Simulation summary

Rb2PdH6 (Fm-3m), +1% biaxial strain in the (001) plane
functional: LDA+SOC
strain energy: 0.277 meV per atom
average in-plane normal stress (+ tensile, − compressive): 0.280 GPa

Y₃Ni₂MnAl₃ (No. 189), (0001) in-plane biaxial strain of -0.75%
functional: MACE-MPA-0 (machine-learned potential)
strain energy: 0.426 meV per atom
average in-plane normal stress (+ tensile, − compressive): -0.483 GPa

V₁₁Co (No. 71), +2.4% [001] uniaxial strain
functional: MEAM (force field)
strain energy: 3.217 meV per atom
longitudinal stress in uniaxial tension (+) or compression (−): 3.184 GPa

YIrAgAl₅ (No. 12), +1% [010] uniaxial strain
functional: SevenNet-0 (machine-learned potential)
strain energy: 0.383 meV per atom
longitudinal stress in uniaxial tension (+) or compression (−): 0.693 GPa

Pb4Sn2S3Se3 (Cm), -1.5% biaxial strain in the (100) plane, other dimensions held
functional: optB88-vdW
strain energy: 3.396 meV per atom
average in-plane normal stress (+ tensile, − compressive): -1.318 GPa

orpiment (As₂S₃), uniaxial ε_[001] = -3.6%, ε⊥ = 0
functional: MACE-MPA-0+D3(BJ) (machine-learned potential)
remark: doubtful: it relaxed to a cell whose proportions differ from the given one's by over 8%
strain energy: 10.09 meV per atom
longitudinal stress in uniaxial tension (+) or compression (−): -4.122 GPa

Ti3Al (P63/mmc), +2.4% biaxial strain in the (10-10) plane, other dimensions held
functional: PBEsol
strain energy: 15.86 meV per atom
average in-plane normal stress (+ tensile, − compressive): 6.256 GPa

PtS (No. 131), (001) in-plane biaxial strain of -1.5%
functional: LDA
strain energy: 4.123 meV per atom
average in-plane normal stress (+ tensile, − compressive): -2.440 GPa

stannite Cu2CdSnS4 (I-42m), -0.5% uniaxial strain along [110]
functional: r2SCAN
strain energy: 0.155 meV per atom
longitudinal stress in uniaxial tension (+) or compression (−): -0.395 GPa

Si₂CP₄ (No. 41), [010], [100] shear strain component = +3.6%
functional: r2SCAN
strain energy: 0.527 meV per atom
τ_shear: 0.223 GPa

BaSrTi2O6 (P4mm), -0.8% biaxial strain in the (001) plane
functional: rigid-ion Morse (force field)
remark: doubtful
strain energy: 1.166 meV per atom
average in-plane normal stress (+ tensile, − compressive): -1.915 GPa

Y₂Si₂O₇ (No. 11), (010) in-plane biaxial strain of -1%
functional: MACE-MPA-0 (machine-learned potential)
strain energy: 1.408 meV per atom
average in-plane normal stress (+ tensile, − compressive): -1.685 GPa